{"formula": "TiWN2", "sg": "R-3m", "case": "on the lattice of TiNbN2", "xc": "PBE", "lowest ω_opt(Γ) (< 0 if imaginary) [cm-1]": 97.99}